rev-vdW-DF2 predicts that 3R-stacked bilayer WS2 (AbA BcB) (under -2% biaxial strain, stacking listed bottom to top, anions in uppercase) (remark: not checked against measurements) has a VBM relative to the vacuum level above of -5.748 eV and a CBM energy referenced to the top-surface vacuum level of -4.211 eV.